Simulation summary

Formula; System; Theory; Kinetic energy of F along the surface normal at t = 7.07 fs [eV]; Kinetic energy of F along the surface normal at t = 15.2 fs [eV]; Kinetic energy of F along the surface normal at t = 23.36 fs [eV]; Kinetic energy of F along the surface normal at t = 35.31 fs [eV]; Kinetic energy of F along the surface normal at t = 49.54 fs [eV]
rearranged form of fluorinated wurtzite ZnO(10-10), with F; recoil ejection of F from the surface, outermost F atom with 2 F-Zn bonds to the surface, 6.042 eV recoil along the outward surface normal, 1.34 nm² cell, 0 K, single trajectory; r2SCAN molecular dynamics; 5.04; 3.47; 2.41; 1.62; 1.21